Crystal; Space group; Case; Method; Remark; Activation energy of diffusion at a fixed vacancy concentration [eV]
orthorhombic SiTi; Pnma; Co diffusion via vacancies, replacing silicon, paired with a silicon vacancy, with b < c < a; PBEsol on r2SCAN geometries; the same calculation in r2SCAN missed its lab check; 2.47
cubic HfN; Fm-3m; Ca diffusion via vacancies, Hf-site substitutional–vacancy pair, vacancy also on the Hf site; DFT (r2SCAN); this method missed its lab check; 4.73
NbC; Fm-3m; K migration by the vacancy mechanism, on Nb's site, paired with a vacancy of Nb; RPBE on r2SCAN geometries; "the same calculation in r2SCAN missed its lab check; the ideal crystal is unstable in this method; may not be converged with the cell's size; an upper bound"; 3.37
V2N; P-31m; Pd migration by the vacancy mechanism, on V's site, paired with a vacancy of V; RPBE on r2SCAN geometries; the same calculation in r2SCAN missed its lab check; 2.22